TASK on r2SCAN geometries predicts that P63mc ZnO containing 1.2×10²¹ cm⁻³ of Ti_Zn substitutional defects (2.78% of Zn sites) (periodically repeated neutral dopants, lattice constants fixed at the undoped r2SCAN values, no SOC) (remark: not checked against measurements; dopant states pin the Fermi level, so the carrier count is an estimate) has a Ti-projected weight of the conduction-band edge of 0.8 % and an energy of the minority-spin conduction band edge relative to the majority-spin edge of 0.013 eV.

HSE06 on r2SCAN geometries predicts that InGaZnO4 (R3m) with Ti on 25% of the In sites (3.1×10²¹ cm⁻³) (crystal with Ga and Zn in separate layers, periodic array of neutral dopants, at the undoped r2SCAN lattice, no spin-orbit coupling) (remark: not checked against measurements) has a Ti-projected weight of the conduction-band edge of 4.6 % and an energy of the minority-spin conduction band edge relative to the majority-spin edge of -0.025 eV.

HSE06 on r2SCAN geometries gives the monoclinic β polymorph of Ga$_2$O$_3$ (C2/m) with Ga-site Ti doping (site fraction 8.33%, dopant density 3.2×10²¹/cm³) (neutral dopant in a periodic supercell, site coordinated by 6 O, undoped r2SCAN lattice parameters, without SOC) (remark: not checked against measurements) a Ti-projected weight of the conduction-band edge of 1.4 % and an energy of the minority-spin conduction band edge relative to the majority-spin edge of 0.005 eV.

LAK on r2SCAN geometries gives heavily doped InGaZnO$_4$ (R3m) in which 3.1×10²¹ titanium atoms per cm³ replace 25% of the gallium atoms (host crystal with unmixed Ga and Zn layers at its undoped r2SCAN lattice constants, regularly spaced neutral dopants, without spin-orbit effects) (remark: not checked against measurements; dopant states pin the Fermi level, so the carrier count is an estimate) a Ti-projected weight of the conduction-band edge of 1.4 % and an energy of the minority-spin conduction band edge relative to the majority-spin edge of 0.009 eV.

TASK on r2SCAN geometries predicts that ZnO:Ti (P6₃mc) with [Ti] = 8.8×10²⁰ cm⁻³ (2.08% of Zn sites) (periodically repeated neutral dopants, lattice constants fixed at the undoped r2SCAN values, no SOC) (remark: not checked against measurements) has a Ti-projected weight of the conduction-band edge of 0.5 % and an energy of the minority-spin conduction band edge relative to the majority-spin edge of 0.006 eV.